Ca2BiTaO6 [R-3] by PBEsol => calculated largest spacing between adjacent energy levels near the Fermi level 2.347 eV, calculated HOMO-LUMO gap 2.347 eV
CaMg4Ir [Pmma], Mn substituting for Ir, 1 in 4 by PBEsol => DOS within ~0.4 eV of E_F 0.578 states/eV per atom, spin polarisation near the Fermi level -10.17 %, total magnetization of the cell 2.981 Bohr magnetons, maximum local spin moment 3.387 Bohr magnetons
Mg4La2PdAu [Amm2], platinum replacing gold (PtAu), 1 out of 4 by HSE06 => DOS within ~0.4 eV of E_F 0.479 states/eV per atom
Ti3TaCo8 [P-4m2], iron replacing cobalt (FeCo) (site 1 of 2), 12.5% Fe doping by r2SCAN (remark: doubtful) => DOS within ~0.4 eV of E_F 1.073 states/eV per atom, spin polarisation near the Fermi level -29.24 %, total magnetization of the cell 7.971 Bohr magnetons, maximum local spin moment 2.301 Bohr magnetons
CaNiCu4 [P-6m2], magnesium replacing calcium (MgCa), 25% Mg doping by BLYP => DOS within ~0.4 eV of E_F 0.372 states/eV per atom
Li6TaNbO8 [P-1] by r2SCAN => reciprocal of the direction-averaged inverse hole effective mass 1.311 mₑ
SrTeH2F4 [P-1] by PBEsol (remark: doubtful) => mean shortest distance from F to any other atom 2.076 Å
CaIn2Te4 [Cccm] by r2SCAN => lattice parameter along the a axis 7.215 Å, cell length b 11.62 Å, c 11.65 Å